Computed values

Formula  Symmetry  Method  Static permittivity
CaLaCrVO₆  Pc, #7  r²SCAN+U, with HSE06's ε∞  27
HfV₂O₆  C2/m, #12  r²SCAN+U, with HSE06's ε∞  15
KNbAs₂O₈  P2₁/c, #14  DFT-r2SCAN  10
CaHfBr₆  R3̄, #148  PBE0  10